## α-cristobalite SiO2(101) with 4.9 single silanols per nm², C atom (in C7H11Ru; bonded to 3 C and Ru; one of 2 alike) of the adsorbed product of the step O-H* + Ru(EtCp)(dmpd) → O-Ru(dmpd)* + EtCpH (dmpd = 2,4-dimethylpentadienyl), coverage 0.61 per nm²
PBEsol ΔSCF on r2SCAN+rVV10 geometries results
remark: its lab check passed, but had no case like this; the product may have lower forms
C 1s core-level binding energy (CLBE, from the surface's pre-adsorption vacuum level, aligned to one measured peak): 290.75 eV

## OH-terminated amorphous InGaZnO4 (6.9 OH nm⁻²), C atom (bonded to 3 H and N; one of 8 alike) of intact adsorbed Zr(NMe2)4, adsorbed at an areal density of 0.86/nm²
HSE06 ΔSCF on r2SCAN+rVV10 geometries results
remark: its lab check passed, but had no case like this; one small patch, and a learned potential made the glass; the surface is metastable, as it has a lower form; at best metastable, as a reacted form is lower
C 1s core-level binding energy (CLBE, from the surface's pre-adsorption vacuum level, aligned to one measured peak): 290.60 eV

## surface-hydroxylated m-HfO2(-111) (2.3 OH_t and 2.3 OH_br per nm²), C atom (bonded to H, O and 2 C) of intact adsorbed iPrOH, adsorbed at an areal density of 0.76/nm²
r2SCAN ΔSCF on r2SCAN+rVV10 geometries results
remark: its lab check passed, but had no case like this
C 1s core-level binding energy (CLBE, from the surface's pre-adsorption vacuum level, aligned to one measured peak): 291.67 eV

## OH-terminated amorphous Al2O3 (7.2 OH nm⁻²), C atom (bonded to 3 H and S) of intact adsorbed MeSO3H, adsorbed at an areal density of 0.90/nm²
HSE06 ΔSCF on r2SCAN+rVV10 geometries results
remark: its lab check passed, but had no case like this; one small patch, and a learned potential made the glass; the surface is metastable, as it has a lower form; at best metastable, as a reacted form is lower
C 1s core-level binding energy (CLBE, from the surface's pre-adsorption vacuum level, aligned to one measured peak): 291.25 eV

## adsorbate-free Ru(0001), C atom (bonded to H and 2 C, and to Ru of the surface; one of 5 alike) of intact adsorbed benzaldehyde, adsorbed at an areal density of 0.99/nm²
RPBE ΔSCF on r2SCAN+rVV10 geometries results
remark: its lab check passed, but had no case like this
C 1s binding energy (referenced to the Fermi level, calibrated to one measured line): 284.32 eV

## bare Mo(110), C atom (in C2H6In; bonded to 3 H and In, and to Mo of the surface) of the adsorbed product of the step InMe3 → InMe2* + Me*, coverage 0.89 per nm²
RPBE ΔSCF on r2SCAN+rVV10 geometries results
remark: its lab check passed, but had no case like this; the product may have lower forms
C 1s binding energy (referenced to the Fermi level, calibrated to one measured line): 283.32 eV